Computed values

cation–anion codoped Pca2₁ HfO₂ (La on 3.12% of cation sites, H on 1.56% of anion sites), 0 GPa, Hf₃₁LaO₆₃H quasirandom supercell, single configuration | HSE06 (remark: not checked against measurements) | Hill-averaged bulk modulus 213 GPa | G_H 114 GPa
hydroxylated m-HfO₂(-111), OH_t = 2.3 nm⁻² and OH_br = 2.3 nm⁻² (t = terminal, br = bridging), reaction O-Sn(NMe2)3* + H2O → O-Sn(NMe2)2(OH)* + HNMe2 (co-reactant's ligand exchange; following O-H* + Sn(NMe2)4 → O-Sn(NMe2)3* + HNMe2; the grafted Sn is bonded to two O of the surface), A = 1.31 nm² per surface cell | transition-state theory on ωB97M-V//r2SCAN+rVV10 (remark: r2SCAN+rVV10 missed its lab check on barriers; a higher saddle may lie on the way; the barrier may be largely the molecule's release from another site) | lg(r/s⁻¹) per free surface site, gas → TS, 1 Torr, 300 °C 1.8 | lg(r/s⁻¹) per free surface site, gas → TS, 1 Torr, 400 °C 1.9 | log10 k_ads→TS (k in s⁻¹) at 100 °C -4.5 | log10 k_ads→TS (k in s⁻¹) at 200 °C -0.7 | log10 k_ads→TS (k in s⁻¹) at 300 °C 1.9 | log10 k_ads→TS (k in s⁻¹) at 400 °C 3.6
In-Ga-O in the amorphous phase (In:Ga at. ratio 1:5), O atom (neighbours Ga at 1.89 Å (which has 4 O), Ga at 1.93 Å (5 O), In at 2.25 Å (6 O), Ga at 2.26 Å (5 O)), defect-free, melt-quenched sample 6 | r2SCAN ΔSCF (remark: not checked against measurements; a learned potential made the glass) | E_B(O 1s) − ⟨E_B(O 1s, defect-free film)⟩ 0.40 eV
Ga-Zn-O in the amorphous phase (Ga:Zn at. ratio 1:1), Zn atom (bonded to 4 O; 3.84 Å from the defect) at an O vacancy holding one H (charge -1; as H on metal; the missing O was bonded to 2 Ga and 1 Zn; nearest metals Ga at 1.4 Å, Ga at 2.0 Å, Zn at 2.0 Å, Ga at 3.3 Å and Ga at 3.5 Å) | r2SCAN (remark: such values missed their lab check; a learned potential made the glass; metals trap two of the electrons; includes a lasting rearrangement of the glass) | QCC C_Q for Zn-67 27.4 MHz | EFG asymmetry parameter η 0.21